Computed values

Compound	Symmetry	Theory	Density [g/cc]	ΔE vs. competing phases [meV per atom]	Cohesive energy E$_c$ [eV/atom]	DOS(E$_F$) [per eV per atom]
CeZn2Al2	I4/mmm	r²SCAN	5.62	-65	3.29	0.34